Hf3TiO8 (P-43m, cubic), point defect P_O (3-fold site), 1 in 16; hybrid DFT (HSE06) (remark: doubtful: it includes the strain energy of another functional's geometry); energy of substitution 8.59 eV
Y2BiO2 (I4/mmm, tetragonal), point defect Ta_Bi, 1 in 5; PET-OMAD-S (machine-learned potential); energy of substitution 4.59 eV
beta-SrCN2 (R-3m), As substituting for N, 1 in 16; PET-OMat-S (machine-learned potential); energy of substitution 2.97 eV
SnSSe (F-43m, cubic), point defect Br_S, 1 in 16; N12 (remark: doubtful); energy of substitution -0.41 eV
TaNb3P4 (Cm, monoclinic), point defect W_Ta (site 2 of 2), 1 in 4; PET-MAD-S 1.6 (machine-learned potential); energy of substitution 1.33 eV
TaP (I41md, tetragonal), point defect Hf_Ta, 1 in 18; hybrid DFT (HSE06) (remark: doubtful: it includes the strain energy of another functional's geometry); energy of substitution -0.39 eV
orthorhombic BaTiO3, point defect Ag_Ti, 1 in 8; DFT (PBEsol); energy of substitution 10.69 eV
Ba3ScZr2O9 (P-3m1, trigonal), point defect K_Ba (site 2 of 2), 1 in 6; DFT (r2SCAN); energy of substitution 4.85 eV
Ge2Si (P1), Bi substituting for Ge (site 2 of 8), 1 in 16; PET-OMAD-S (machine-learned potential); energy of substitution 1.28 eV
Cu2O (Pn-3m, cubic), point defect Te_Cu, 1 in 16; DFT (r2SCAN); energy of substitution 1.20 eV
chalcopyrite MgGeAs2, point defect Be_Mg, 1 in 10; DFT-LDA (remark: doubtful: it includes the strain energy of another functional's geometry); energy of substitution 0.79 eV
Cu2Sb-type MnAlGe, point defect As_Ge, 1 in 8; DFT-LDA (remark: doubtful: it includes the strain energy of another functional's geometry); energy of substitution -0.13 eV
Nb4VN5 (P-6m2, hexagonal), point defect O_N (site 2 of 3), 1 in 20; DFT (r2SCAN); energy of substitution -1.30 eV
MgTiTa (P4/nmm), Mo substituting for Ta, 1 in 8; MACE-MPA-0 (machine-learned potential); energy of substitution -0.45 eV
Hf2Ni2AlSb (Fdd2, orthorhombic), point defect Sc_Hf, 1 in 8; PET-MAD-S 1.6 (machine-learned potential); energy of substitution -0.36 eV
La10Ge3As3 (P-62m, hexagonal), point defect Ga_Ge, 1 in 6; DFT (r2SCAN); energy of substitution 0.86 eV
Ga5Al2Sb7 (I-4m2), Te substituting for Sb (site 4 of 4), 1 in 14; DFT (r2SCAN) (remark: doubtful); energy of substitution 0.54 eV
stannite-type Cu2HgSnTe4, point defect Be_Cu, 1 in 8; DFT-LDA (remark: doubtful: it includes the strain energy of another functional's geometry); energy of substitution 0.08 eV
Sn2S3Se (C2, monoclinic), point defect Sb_S (site 2 of 2), 1 in 18; DFT (r2SCAN); energy of substitution 1.44 eV
Ge-III, point defect Pb_Ge (site 1 of 2), 1 in 48; hybrid DFT (HSE06); energy of substitution 0.93 eV
Sb2AsS2 (C2/m, monoclinic), point defect Pt_Sb (3-fold site), 1 in 12; DFT-LDA (remark: doubtful: it includes the strain energy of another functional's geometry); energy of substitution 0.80 eV
cubic SrTiO3 (Pm-3m, cubic), point defect Mg_Ti, 1 in 7; DFT (r2SCAN); energy of substitution 6.23 eV
ZrTi2N3 (P-3m1, trigonal), point defect Pb_Zr, 1 in 8; DFT (r2SCAN); energy of substitution 7.74 eV
In5Al2P7 (P1, triclinic), point defect Zn_In (site 2 of 5), 1 in 10; DFT-LDA (remark: doubtful: it includes the strain energy of another functional's geometry); energy of substitution 0.62 eV
hP12-WB2 (P63/mmc), Co substituting for W, 1 in 16; DFT (PBEsol) (remark: doubtful); energy of substitution 1.18 eV
TiVCl6 (C2/m, monoclinic), point defect Zr_V, 1 in 4; PET-OMat-S (machine-learned potential) (remark: doubtful: it includes the strain energy of another functional's geometry); energy of substitution -2.18 eV
A15 W, point defect In_W (12-fold site), 1 in 32; DFT (r2SCAN); energy of substitution 1.86 eV
karrooite (MgTi2O5) (Cmcm, orthorhombic), point defect C_O (next to 2 Mg and 2 Ti), 1 in 30; mBEEF (remark: doubtful: it includes the strain energy of another functional's geometry); energy of substitution 9.17 eV
Ag2Al2STe3 (C2, monoclinic), point defect P_S, 1 in 6; vdW-DF3-opt2 (remark: doubtful: it includes the strain energy of another functional's geometry); energy of substitution 1.75 eV
In3AlO6 (P-6m2), Se substituting for O (next to 4 In), 1 in 18; DFT (r2SCAN); energy of substitution 2.84 eV
Ti3FeAl3Si2 (P31m, trigonal), point defect Ni_Si, 1 in 6; rMS-RPBEl (remark: doubtful: it includes the strain energy of another functional's geometry); energy of substitution -0.21 eV
Mn2FeAl (P4mm, tetragonal), point defect Cr_Mn (next to 4 Al and 8 Mn), 1 in 16; DFT (PBEsol) (remark: doubtful); energy of substitution 0.48 eV